First-principles data

hydroxylated α-cristobalite SiO₂(101) (single silanols, 4.9 OH/nm²), surface O atom (bonded to Si, and to Ru of the adsorbate; 0.3 Å below the adsorbate-free surface's top heavy atom) beside the adsorbed product of the step O-H* + Ru(EtCp)(dmpd) → O-Ru(dmpd)* + EtCpH (dmpd = 2,4-dimethylpentadienyl), adsorbed at an areal density of 0.61/nm² by HSE06 ΔSCF on r2SCAN+rVV10 geometries (remark: its lab check passed, but had no case like this; the product may have lower forms) → binding energy Eb of the oxygen 1s level with respect to the vacuum level of the surface without adsorbates (calibrated to one measured line) 535.65 eV, EB(O 1s) − EB(substrate O 1s) -2.30 eV